Simulation summary

compound & space group & functional & remark & enthalpy of mixing ΔH_mix from the Imm2 end members Sb4SeTe5 and Bi4SeTe5 [meV per atom] \\
\hline
orthorhombic Bi2Sb2SeTe5 & Imm2, #44 & SevenNet-0 (machine-learned potential) & doubtful: the cell and its end members may not have kept one structure & -0.391 \\